In experiments on FeNi3 (fcc), the saturation magnetisation is 1.265 T (300 K). In experiments on FeNi3 (phase not stated), the ordered moment is 2.97 μB (for Fe, ordered alloy, order about 0.9 assumed, neutron diffraction).
Q: What does DFT (r2SCAN) give for FeNi$_3$ in P6$_3$/mmc, no. 194?
A: The largest atom-resolved magnetic moment is 3.17 μB, the net magnetization is 1.41 T, the magnitude of the spin polarization at the Fermi level is 60 % and the energy advantage of parallel spin alignment over the best alternative arrangement is 87 meV per magnetic atom.